DFT results

GaB$_7$N$_8$ [Imm2]
functional: r²SCAN+rVV10
theoretical band gap E$_g$: 1.5 eV

CsTi$_2$P$_2$ [I4/mmm]
functional: DFT-PBEsol
density of states within about 0.2 eV of the Fermi energy: 0.610 states/eV per atom

wurtzite GaP [P63mc], on the lattice of AlP
functional: GFN1-xTB (tight binding)
compression modulus: 84 GPa
experimental value: unstrained GaP (zincblende, F-43m): bulk modulus = 88.7 GPa

NiTiO2Br2, sheet
functional: DFT-PBEsol
lattice parameter a: 3.349 angstrom
lattice parameter b: 3.831 angstrom
mean NN distance: 2.127 angstrom
distance between the outermost atomic planes: 5.264 angstrom

GeBi$_4$Te$_7$ [P$\bar{3}$m1], uniaxial strain ∥ [11$\bar{2}$0]: +1.2%
functional: GFN1-xTB (tight binding)
energy relative to the unstrained structure: 0.481 meV/atom
σ (uniaxial, tension positive): 0.433 GPa

BaTe$_2$ [I4/mcm], +1% biaxial strain parallel to (001)
functional: DFT-r2SCAN
electron effective mass m*: 0.38 m_e

AgCuAl$_2$ [P3m1]
functional: SevenNet-0 (machine-learned potential)
remark: without LO-TO splitting
top zone-centre optical mode: 369 cm-1

CuO, 2D sheet, ε$_{yy}$ = +2.4%, other strain components zero, y in-plane and ⊥ shortest lattice vector
functional: DFT-PBEsol
work function: 5.2 eV

cubic Ag$_2$O [Pn$\bar{3}$m]
functional: DFT-PBEsol
elastic stiffness constant C$_{11}$: 89.38 GPa
elastic stiffness constant C$_{12}$: 87.24 GPa
elastic stiffness constant C$_{44}$: -2.11 GPa

CdHg$_2$STe$_2$ [P3m1]
functional: r²SCANh
remark: doubtful: the run may have ended in a false, metastable or unconverged electronic or spin state
theoretical E$_g$^dir: 0.245 eV

PtCo$_3$SiS$_2$ [R$\bar{3}$m], external pressure of 5 GPa
functional: RPBE
density of states within about 0.2 eV of the Fermi energy: 0.807 states/eV per atom
spin polarization near E$_F$: 13.91 %
maximum atom-resolved spin moment: 0.592 μB

EuCo$_2$Al$_9$ [P6/mmm], external pressure of 10 GPa
functional: DFT-PBEsol
remark: doubtful
density of states within about 0.4 eV of the Fermi energy: 0.442 states/eV per atom
spin polarization near E$_F$: 54.16 %